We ran r2SCAN+rVV10 on Ba2Br3Cl [P-4m2] and found that its mean Bader charge (Ba) is 1.60 e, its mean Bader charge (Br) is -0.79 e and its mean Bader charge (Cl) is -0.83 e.
When Cu₆TiTaS₈ [P4̄m2] is calculated with r2SCAN meta-GGA, the mean Bader charge (Cu) is 0.51 e, the mean Bader charge (Ti) is 1.66 e, the mean Bader charge (Ta) is 1.86 e and the mean Bader charge (S) is -0.82 e.